Calculated properties

According to r²SCAN+rVV10, full-Heusler MnCo<sub>2</sub>Al (+1.6% (001) biaxial strain) has a DOS near E<sub>F</sub> (about ±0.2 eV) of 0.605 states/eV per atom, a mean Fermi velocity ⟨v<sub>F</sub>⟩ of 1.843 10⁵ m/s, a DOS spin polarization near E<sub>F</sub> of 25.15 %, a largest atomic spin magnetic moment of 2.929 Bohr magnetons, an elastic strain energy of 5.040 meV per atom and an avg. in-plane stress (+ = tension) of 4.503 GPa.